First-principles data

compound & space group & system & method & remark & E_f [eV] \\
\hline
ZnSrB2O5 & C2, #5 & neutral hydrogen interstitial, 27-atom simulation cell, with respect to the elemental phases & PBEsol & - & 2.4 \\
Ti5Pt3 & P-4m2 & neutral Pt vacancy (14-fold site), 32-atom cell, Pt-rich & HSE06 & doubtful: it includes the strain energy of another functional's geometry & 4.6 \\